the gas-phase dissociation c-C5HF7 → C5HF6 (SMILES F[C]1C(F)=CC(F)(F)C1(F)F) + F, parent molecule: 1,3,3,4,4,5,5-heptafluorocyclopentene | ωB97M-V//ωB97X-D3(BJ) (remark: not checked against measurements) | bond dissociation energy D_0 4.50 eV
fluorite-type CoSi₂ (space group Fm3̄m), diffusion of Co-site Cu via Co vacancies, path: the lowest for long-range travel | RPBE (remark: a rival form or path lies close; not checked against measurements) | lowest principal value of the migration dipole tensor, P_saddle − ⟨P_ground⟩ with the ground state averaged over its orientations (positive when it dilates the lattice) 2.5 eV | middle eigenvalue of ΔP = P_saddle − ⟨P_ground state⟩, with ⟨ ⟩ the average over orientations (positive for lattice expansion) 5.7 eV | largest eigenvalue of ΔP_ij = P_ij(saddle) − ⟨P_ij(ground state)⟩ averaged over orientations (positive for lattice expansion) 7.6 eV
model native oxide of Cu: Cu₂O(100), bridging OH coverage 5.6 per nm², bis(ethylcyclopentadienyl)ruthenium adsorbed on a full inhibitor layer of (dimethylamino)trimethylsilane (bound by SiMe3(NMe2) + H* → SiC3H9* + C2H7N; 2.8 per nm²), less one molecule per cell,, 1.43 nm² of surface per supercell | r2SCAN+rVV10 (remark: not checked against measurements) | ΔE_ads for the molecularly adsorbed state (negative = stable) -0.87 eV
rocksalt-structured GaN with substitutional In at a cation fraction of 33.3%, zero pressure, one Ga₃₂In₁₆N₄₈ SQS | r2SCAN+rVV10 (remark: not checked against measurements) | a-axis lattice constant 4.418 Å
Ru, substitutional Sc atom (Sc_Ru) | GGA-PBEsol (remark: this method missed its lab check) | lowest eigenvalue of the elastic dipole tensor (positive for lattice expansion) 8.3 eV | middle principal value of the elastic dipole tensor P_ij (positive = expands the crystal) 8.3 eV | largest principal value of the elastic dipole tensor (positive for lattice expansion) 13.0 eV
bare, unpassivated (101̄0) AlN, surface Al atom (bonded to 3 N, and to N of the adsorbate; 0.1 Å below the adsorbate-free surface's top heavy atom) beside intact adsorbed aniline, adsorbate coverage of 1.08 per nm² | r2SCAN ΔSCF on r2SCAN+rVV10 geometries (remark: its lab check passed, but had no case like this) | Al 2p3/2 BE shift from the substrate signal 0.32 eV | initial-state part of BE(Al 2p3/2) − BE(substrate Al 2p3/2) 0.21 eV | ΔBE_final(Al 2p3/2) vs. substrate peak 0.11 eV
bond cleavage in CH₃C(C)CH₃* yielding CH₃C(C)CH₂* and H* on the Mo/N-terminated (001) facet of β-phase Mo₂N | harmonic transition-state theory on RPBE//rev-vdW-DF2 | lg(k_fwd/s⁻¹) at 200 °C 4.0 | lg(k_fwd/s⁻¹) at 300 °C 5.5 | lg(k_fwd/s⁻¹) at 400 °C 6.5 | 300 °C reverse rate constant per site at unit coverages, log10(k/s⁻¹) 6.1
F⁻-induced Si–Si bond scission in the silicon model cluster Si(SiH₃)₂(OH)–SiH₃ in water, microsolvated by 6 extra waters, 1 mol/L etchant, associative route, not the most favorable path found | PBE0-D3(BJ)/SMD//B3LYP-D4 (remark: this method missed its lab check) | largest free energy barrier at 25 °C measured from the reactants or any preceding minimum 72.9 kJ mol⁻¹
2H-MoS2 (space group P63/mmc), interstitial Fe | HSE06 hybrid DFT (remark: a lower state may be missing; less sure for a partly filled d or f shell; this method missed its lab check) | (2+/+) charge transition level above the VBM 0.46 eV | (2+/+) charge transition level below the CBM 0.98 eV | (+/0) charge transition level above the VBM 1.22 eV | (+/0) charge transition level below the CBM 0.22 eV
W (space group Im3̄m), Ge_W at the 1/2⟨111⟩ screw dislocation, 1/2⟨111⟩ dislocation, line along ⟨111⟩, one defect every 8.2 Å along the dislocation | GGA-PBEsol | shortest bond length of Ge at the dislocation core 2.64 Å | Löwdin Q(Ge), core site -0.45 e | lowest-energy site to core center distance 1.5 Å | excess Voronoi cell volume at its preferred segregation site in the solute-free core 3.4 %
Ca-substituted ZnO in the zinc blende structure, with a Ca cation site fraction of 33.3%, zero pressure, one Zn₃₂Ca₁₆O₄₈ SQS | GGA-PBEsol (remark: the same calculation in HSE06 missed its lab check) | theoretical energy band gap (counting any defect levels) 1.59 eV
LaF₃(0001), reaction La* + NMe3(g) → La(NMe3)* at a top La atom (originally bonded to 9 F), periodic surface cell, 1.33 nm² in area | r2SCAN+rVV10 (remark: not checked against measurements) | energy change on ligand uptake -0.99 eV
a 5-layer stack of WSe2 in AbA BcB AbA BaB AbA stacking, sites lettered from the bottom, anions in capitals | r2SCAN+rVV10 | interlayer distance between the facing atomic planes of layers 1 and 2 from the bottom 3.279 Å | interlayer distance between the facing atomic planes of layers 2 and 3 from the bottom 3.273 Å | interlayer distance between the facing atomic planes of layers 3 and 4 from the bottom 3.260 Å | interlayer distance between the facing atomic planes of layers 4 and 5 from the bottom 3.267 Å
Mg₃Ir (space group P6₃cm) | r2SCAN meta-GGA | cell parameter a 7.859 Å | unit cell dimension c 8.194 Å
gaseous CuMe⁻, doublet, anion of: methylcopper | ωB97X-D3(BJ) | r(Cu-C) 1.968 Å
near-interface C dangling bond with three Si neighbours in SiO₂ on the polar 4H-SiC surfaces, 0.8 Å into the 4H-SiC from interface 2, the C face, (000-1), of 4H-SiC against SiO2, total charge 0, reaction: C-H + H′2 → C-H′ + HH′ | r2SCAN meta-GGA (remark: one path at one site in one model; the same calculation in HSE06 missed its lab check) | initial-state energy relative to the isolated neutral passivated site and gas-phase H₂ 0.01 eV | saddle-point energy measured from the neutral passivated site and a gas-phase H₂ molecule at infinite separation 3.40 eV | product-state energy referenced to the isolated neutral passivated defect and gaseous H₂ 0.08 eV
gas-phase reaction AgCl(CO) → AgCl + CO | ωB97M-V//PBE0-D3(BJ) (remark: not checked against measurements) | bond dissociation enthalpy, ΔH_298 93.4 kJ mol⁻¹ | ΔG_r at 298 K and 1 bar 51 kJ mol⁻¹ | ΔG_r at 500 K and 1 bar 21 kJ mol⁻¹ | ΔG_r at 700 K and 1 bar -9 kJ mol⁻¹
thiophene adsorbed on bare Ge(100), with buckled dimers (p(2×2)), molecular adsorption, coverage 0.78 nm⁻² | r2SCAN+rVV10 (remark: this method missed its lab check) | adsorption energy (negative if bound) -1.14 eV
amorphous SiO2 with 4.1 OH per nm², reaction O-H* + SiH3(NSi2H6) → O-SiH2(NSi2H6)* + H2, 1.45 nm² cell | HSE06-D3(BJ)//r2SCAN+rVV10 (remark: not checked against measurements; one patch of a glass that a learned potential made; the slab has a lower form) | adsorbed-product state energy with respect to the isolated reactants -1.42 eV | overall energy change of reaction from isolated reactants to isolated products -1.35 eV | energy required to desorb the gaseous product 0.07 eV
SiH3(NEt2) adsorbed on hydroxylated α-Al2O3(0001), with 15.3 bridging OH per nm², coverage 0.73 per nm², intact | r2SCAN+rVV10 | minimum H-bond length, surface O-H···N (H···acceptor distance) 1.98 Å | largest Δr(Si–N) upon adsorption 0.021 Å | largest Δr(C–N) upon adsorption 0.013 Å
clean Si0.75Ge0.25(001)-2×1, strained to the lattice of Si (−1.0%), reaction AsH3(g) → AsH2* + H* (dissociative adsorption; AsH2 goes to the Si atom and H to the Ge atom) at the two atoms of one dimer (bare Si and bare Ge), 2.36 nm² cell | r2SCAN+rVV10 (remark: this method missed its lab check on barriers; one random arrangement of the alloy) | activation barrier relative to the adsorbed state 0.71 eV | E_TS − E(separated reactants) -0.30 eV | activation energy of the reverse reaction 1.72 eV
Al₂O₃ on InP(001) with In termination, O atom (bonded to 1 Al at 1.82 Å and 2 In at 2.11 to 2.17 Å; 0.8 Å into the amorphous Al2O3 from the interface) in a stack | r2SCAN ΔSCF on HSE06 geometries (remark: atoms' shifts narrowly missed their lab check; one small model of the interface) | O 1s BE shift (reference: mean peak position inside the amorphous Al₂O₃ film) -0.48 eV
CuAl₂ (space group I4/mcm), Hf-for-Al substitution (Hf_Al) | optB86b-vdW on r2SCAN geometries (remark: not checked against measurements) | heat of solution of hafnium (references: bulk Hf and bulk Al) -0.33 eV
o-HfO₂ (space group Pca2₁), oxygen divacancy (V_O–V_O), charge -1, spin 1/2, on the O site with 4 Hf at a mean 2.18 Å and the O site with 4 Hf at a mean 2.18 Å, about C1 symmetry, nucleus: Hf with 7 O at 2.03 to 2.26 Å, 3.48 Å from the atom with the most spin | HSE06 hybrid DFT (remark: hardly checked against measurements for such a metal; this charge is never the stable one; the electron may be partly the host's own; the orbital term is left out, and may be large; the isotropic part lacks core polarization) | ¹⁷⁷Hf principal hyperfine coupling constant (smallest in magnitude) 11.3 MHz | ¹⁷⁷Hf principal hyperfine coupling constant (middle by magnitude) 12.1 MHz | principal component of A(¹⁷⁷Hf) with the largest absolute value 12.9 MHz